At the PBEsol+DMFT level, NiZrF6 (R-3, no. 148) shows a max. long-lived d moment (PM state) of 1.927 Bohr magnetons and a max. instantaneous d moment of 1.946 Bohr magnetons. At the PBEsol+DMFT level, Ti2CSi MAX phase shows a max. long-lived d moment (PM state) of 0.098 Bohr magnetons, a max. instantaneous d moment of 1.562 Bohr magnetons and a mass enhancement factor of 1.098. According to PBEsol+DMFT, NbNi2Si2 (Fmmm, no. 69) has a max. long-lived d moment (PM state) of 0.126 Bohr magnetons, a max. instantaneous d moment of 1.740 Bohr magnetons and a mass enhancement factor of 1.169. According to PBEsol+DMFT, NbV5N3 (Cm, no. 8) has a max. long-lived d moment (PM state) of 0.176 Bohr magnetons, a max. instantaneous d moment of 1.825 Bohr magnetons and a mass enhancement factor of 1.293. According to PBEsol+DMFT, WMoGe2Si2 (Amm2) has a max. long-lived d moment (PM state) of 0.000 Bohr magnetons, a max. instantaneous d moment of 1.684 Bohr magnetons and a mass enhancement factor of 1.034. At the PBEsol+DMFT level, CoPt4 (I4/mmm, no. 139) shows a max. long-lived d moment (PM state) of 1.462 Bohr magnetons, a max. instantaneous d moment of 1.853 Bohr magnetons and a mass enhancement factor of 2.215. At the PBEsol+DMFT level, YFe2Zn (R3m) shows a max. long-lived d moment (PM state) of 0.960 Bohr magnetons, a max. instantaneous d moment of 1.962 Bohr magnetons and a mass enhancement factor of 2.184. At the PBEsol+DMFT level, MnCo2Sn (Fm-3m, no. 225) (+1.5% [110] uniaxial strain) shows a max. long-lived d moment (PM state) of 3.563 Bohr magnetons and a max. instantaneous d moment of 3.711 Bohr magnetons. At the PBEsol+DMFT level, Co2MnSb (Fm-3m, no. 225) (keeping the Co2MnGa lattice) shows a max. long-lived d moment (PM state) of 3.292 Bohr magnetons and a max. instantaneous d moment of 3.479 Bohr magnetons. According to PBEsol+DMFT, Sr3Cr2O6 (I4/mmm, no. 139) has a max. long-lived d moment (PM state) of 2.873 Bohr magnetons and a max. instantaneous d moment of 3.026 Bohr magnetons. At the PBEsol+DMFT level, HfMo2N (P4/nmm) shows a max. long-lived d moment (PM state) of 0.105 Bohr magnetons, a max. instantaneous d moment of 1.746 Bohr magnetons and a mass enhancement factor of 1.090. According to PBEsol+DMFT, WRu2Ir (P4/mmm, no. 123) has a max. long-lived d moment (PM state) of 0.100 Bohr magnetons, a max. instantaneous d moment of 1.540 Bohr magnetons and a mass enhancement factor of 1.122. According to PBEsol+DMFT, CaPdSi (P4/nmm, no. 129) has a max. long-lived d moment (PM state) of 0.015 Bohr magnetons, a max. instantaneous d moment of 0.700 Bohr magnetons and a mass enhancement factor of 1.008. According to PBEsol+DMFT, Mo2CSi (Pmn21, no. 31) has a max. long-lived d moment (PM state) of 0.102 Bohr magnetons, a max. instantaneous d moment of 1.745 Bohr magnetons and a mass enhancement factor of 1.099. At the PBEsol+DMFT level, YFe2Ga2C (P4/mmm, no. 123) shows a max. long-lived d moment (PM state) of 0.437 Bohr magnetons, a max. instantaneous d moment of 1.784 Bohr magnetons and a mass enhancement factor of 1.423. At the PBEsol+DMFT level, RhCoP (P4/nmm, no. 129) shows a max. long-lived d moment (PM state) of 0.192 Bohr magnetons, a max. instantaneous d moment of 1.379 Bohr magnetons and a mass enhancement factor of 1.303.